First-principles data

| Crystal | System | Method | Remark | log₁₀ of the forward reaction rate per surface site (s⁻¹) at 250 °C, back reaction ignored |
|---|---|---|---|---|
| amorphous HfO<sub>2</sub> with 6.7 OH/nm² | reaction HfCl4 → HfCl3* + Cl* at a full inhibitor layer of 1,3-dimethylimidazol-2-ylidene (bound by IMe + H* → C5H9N2*; 0.8 per nm²), supercell area 1.19 nm², p<sub>gas</sub> = 10 Pa | transition-state theory on HSE06-D3(BJ)//r2SCAN+rVV10 | not checked against measurements; from a constrained structure, not a true saddle; no saddle was found; one patch of a glass that a learned potential made; with estimated vibrations | 4.1 |